First-principles data

a-InGaZnO (In:Ga:Zn = 4:1:1), metal with a share of the trapped electrons at an O vacancy (charge 0) by HSE06 ΔSCF on r2SCAN geometries (remark: not checked against measurements; a learned potential made the glass; some sites may ionize in a larger cell; some sites aren't minima in HSE06; some sites include a lasting rearrangement of the glass) -> core-level In 3d binding-energy shift (relative to its element's mean in the defect-free film, mean over the 7 sites where it's bonded to 5 O) -0.26 eV
amorphous InGaZnO4, In atom (neighbours O at 2.12, 2.13, 2.14, 2.16, 2.19 and 2.24 Å; nearest metal Zn at 3.05 Å; 2.8 Å from the defect) at interstitial H (charge +1; as a hydroxyl; nearest metals Ga at 2.3 Å, In at 2.5 Å, Zn at 2.5 Å, In at 2.8 Å and In at 3.4 Å) by LAK ΔSCF on r2SCAN geometries (remark: not checked against measurements; a learned potential made the glass; includes a lasting rearrangement of the glass; without the cell's charged background, about 0.2 eV higher per unit of positive charge) -> core-level In 3d binding-energy shift (relative to its element's mean in the defect-free film) -0.63 eV
a-InGaZnO (In:Ga:Zn = 5:1:3), nearest metal to an H on metal at interstitial H (charge -1) by r2SCAN ΔSCF (remark: not checked against measurements; a learned potential made the glass; without the cell's charged background, about 0.2 eV higher per unit of positive charge; some sites include a lasting rearrangement of the glass; most sites probably have a lower form) -> core-level In 3d binding-energy shift (relative to its element's mean in the defect-free film, mean over 13 sites where that is In) -0.21 eV, core-level In 3d binding-energy shift (relative to its element's mean in the defect-free film, lowest of 13 sites where that is In) -0.49 eV, core-level In 3d binding-energy shift (relative to its element's mean in the defect-free film, highest of 13 sites where that is In) 0.07 eV, core-level In 3d binding-energy shift (relative to its element's mean in the defect-free film, mean over the 3 sites where it's bonded to 4 O and 1 H) -0.31 eV, core-level In 3d binding-energy shift (relative to its element's mean in the defect-free film, mean over the 8 sites where it's bonded to 5 O and 1 H) -0.16 eV, core-level Zn 2p binding-energy shift (relative to its element's mean in the defect-free film, mean over 11 sites where that is Zn) -0.04 eV
In-Zn-O in the amorphous phase (In:Zn at. ratio 1:1), In atom (with a share of the trapped electrons; neighbours O at 2.12, 2.23, 2.36 and 2.39 Å; nearest metal Zn at 2.63 Å; 1.79 Å from the defect) at an O vacancy with one H 4.1 Å away (charge -1; as H on metal; the missing O was bonded to 2 In and 2 Zn; the metals nearest to the vacant site are Zn at 1.6 Å, In at 1.8 Å, In at 2.5 Å, In at 3.1 Å and Zn at 3.3 Å) by r2SCAN ΔSCF (remark: not checked against measurements; a learned potential made the glass; metals trap two of the electrons, and in HSE06 such forms are almost never as stable as charge +1; without the cell's charged background, about 0.2 eV higher per unit of positive charge) -> core-level In 3d binding-energy shift (relative to its element's mean in the defect-free film) -0.08 eV
In-Ga-O in the amorphous phase (In:Ga at. ratio 1:1), In atom (neighbours O at 2.08, 2.15, 2.16, 2.22 and 2.44 Å; H at 1.82 Å; nearest metal Ga at 3.03 Å; 1.82 Å from the defect) at an O vacancy holding one H (charge -1; as H on metal; the missing O was bonded to 3 In and 1 Ga; nearest metals In at 1.6 Å, Ga at 1.7 Å, In at 2.4 Å, In at 2.4 Å and Ga at 3.6 Å) by HSE06 ΔSCF on r2SCAN geometries (remark: not checked against measurements; a learned potential made the glass; metals trap two of the electrons, and in HSE06 such forms are almost never as stable as charge +1; without the cell's charged background, about 0.2 eV higher per unit of positive charge) -> core-level In 3d binding-energy shift (relative to its element's mean in the defect-free film) -0.03 eV
In-Zn-O in the amorphous phase (In:Zn at. ratio 1:2), In atom (with a share of the trapped electrons; neighbours O at 2.10, 2.13, 2.17 and 2.18 Å; nearest metal In at 2.91 Å; 2.94 Å from the defect) at interstitial H (charge -1; as a hydroxyl; nearest metals Zn at 2.5 Å, Zn at 2.6 Å, Zn at 2.7 Å, Zn at 2.8 Å and Zn at 2.9 Å) by HSE06 ΔSCF on r2SCAN geometries (remark: not checked against measurements; a learned potential made the glass; it may ionize in a larger cell; metals trap two of the electrons, and in HSE06 such forms are almost never as stable as charge +1; includes a lasting rearrangement of the glass; without the cell's charged background, about 0.2 eV higher per unit of positive charge) -> core-level In 3d binding-energy shift (relative to its element's mean in the defect-free film) -0.47 eV
amorphous In-Ga oxide (In:Ga = 1:2), In atom (with a share of the trapped electrons; neighbours O at 2.06, 2.13, 2.15 and 2.45 Å; nearest metal Ga at 2.82 Å; 1.82 Å from the defect) at an O vacancy (charge 0; the missing O was bonded to 2 In and 2 Ga; nearest metals Ga at 1.5 Å, In at 1.8 Å, In at 2.2 Å, Ga at 2.5 Å and Ga at 3.7 Å) by r2SCAN ΔSCF (remark: not checked against measurements; a learned potential made the glass) -> core-level In 3d binding-energy shift (relative to its element's mean in the defect-free film) -0.04 eV
zinc-blende InP in F-43m, Be on In's site next to Se on P's site, charge 0, atom: In with 3 P at 2.54 to 2.55 Å and 1 Se at 2.71 Å, 2.7 Å from the defect by r2SCAN ΔSCF (remark: such values missed their lab check, which had only other elements; one k-point can split like atoms by about 0.3 eV) -> core-level In 3d binding-energy shift (relative to the perfect crystal) 0.28 eV, initial-state part of the In 3d shift (relative to the perfect crystal) 0.25 eV, final-state (screening) part of the In 3d shift (relative to the perfect crystal) 0.03 eV
a-InGaZnO (In:Ga:Zn = 2:3:1), In atom (neighbours O at 2.08, 2.12, 2.25 and 2.27 Å; H at 1.75 Å; nearest metal Ga at 3.28 Å; 1.75 Å from the defect) at an O vacancy with one H 2.9 Å away (charge -1; as H on metal; the missing O was bonded to 1 In and 2 Ga; the metals nearest to the vacant site are Ga at 1.4 Å, Ga at 1.6 Å, In at 2.2 Å, Ga at 2.8 Å and Ga at 3.5 Å) by r2SCAN ΔSCF (remark: not checked against measurements; a learned potential made the glass; metals trap two of the electrons, and in HSE06 such forms are almost never as stable as charge +1; without the cell's charged background, about 0.2 eV higher per unit of positive charge) -> core-level In 3d binding-energy shift (relative to its element's mean in the defect-free film) -0.12 eV
a-InGaZnO (In:Ga:Zn = 10:1:1), In atom (with a share of the trapped electrons; neighbours O at 2.06, 2.16, 2.18 and 2.43 Å; nearest metal In at 2.85 Å; 2.09 Å from the defect) at an O vacancy holding one H (charge -1; as H on metal; the missing O was bonded to 3 In and 1 Zn; nearest metals In at 2.1 Å, In at 2.1 Å, Zn at 2.2 Å, In at 2.6 Å and Zn at 3.7 Å) by LAK ΔSCF on r2SCAN geometries (remark: not checked against measurements; a learned potential made the glass; it may ionize in a larger cell; metals trap two of the electrons, and in HSE06 such forms are almost never as stable as charge +1; without the cell's charged background, about 0.2 eV higher per unit of positive charge) -> core-level In 3d binding-energy shift (relative to its element's mean in the defect-free film) -0.34 eV
In-Ga-O in the amorphous phase (In:Ga at. ratio 3:1), In atom (with a share of the trapped electrons; neighbours O at 2.24, 2.25, 2.30 and 2.33 Å; nearest metal In at 3.01 Å; 1.65 Å from the defect) at an O vacancy (charge 0; the missing O was bonded to 3 In and 1 Ga; nearest metals In at 1.7 Å, In at 2.0 Å, Ga at 2.4 Å, In at 2.7 Å and In at 3.6 Å) by LAK ΔSCF on r2SCAN geometries (remark: not checked against measurements; a learned potential made the glass) -> core-level In 3d binding-energy shift (relative to its element's mean in the defect-free film) -0.05 eV
a-InGaZnO (In:Ga:Zn = 3:1:2), In atom (neighbours O at 2.04, 2.15, 2.16 and 2.28 Å; H at 1.86 Å; nearest metal Ga at 3.23 Å; 1.86 Å from the defect) at an O vacancy holding two H (charge 0; as two H on metals; the missing O was bonded to 2 In, 1 Ga and 1 Zn; nearest metals In at 2.0 Å, In at 2.2 Å, Ga at 2.3 Å, Zn at 2.8 Å and Ga at 3.3 Å) by HSE06 ΔSCF on r2SCAN geometries (remark: not checked against measurements; a learned potential made the glass; includes a lasting rearrangement of the glass) -> core-level In 3d binding-energy shift (relative to its element's mean in the defect-free film) 0.13 eV